First-principles data

| formula | space group | theory | permittivity at 633 nm (ε1) | permittivity at 633 nm (ε2) |
|---|---|---|---|---|
| BaSrMgGa | F-43m, No. 216 | DFT-r2SCAN | -5.9 | 19 |
| Mg3In3Sn2 | Pmmm, No. 47 | DFT-r2SCAN | -27 | 23 |
| YCu2Zn10 | Fmmm, No. 69 | DFT-r2SCAN | -6.4 | 22 |
| Ta14WMo | P4/mmm, No. 123 | DFT-r2SCAN | -1.4 | 10 |
| LaMg2Al | Cmcm, No. 63 | DFT-r2SCAN | -9.2 | 27 |
| NiRhGe | Pnma, No. 62 | DFT-r2SCAN | 0.95 | 20 |
| roaldite (Fe4N) | - | DFT-r2SCAN | 2.0 | 19 |
| MnRh2IrO8 | Cmmm, No. 65 | r2SCAN+U | 5.1 | 7.4 |
| Pt2Bi | C2/m, No. 12 | DFT-r2SCAN | -8.5 | 24 |
| CuSn4 | P4/mmm | DFT-r2SCAN | -32 | 15 |
| TiTaMnRh | P4mm, No. 99 | DFT-r2SCAN | 9.2 | 22 |
| Ti3VCo2 | P4/mmm, No. 123 | DFT-r2SCAN | 6.5 | 23 |
| Sr2Ni2Ge | C2/c, No. 15 | DFT-r2SCAN | -1.8 | 15 |
| Y8Ge3SeS4 | R-3m, No. 166 | DFT-r2SCAN | 5.0 | 8.8 |
| NbVMoFe | F-43m, No. 216 | DFT-r2SCAN | -0.16 | 31 |
| Hf3Ru3SiP2 | P-62m, No. 189 | DFT-r2SCAN | 17 | 19 |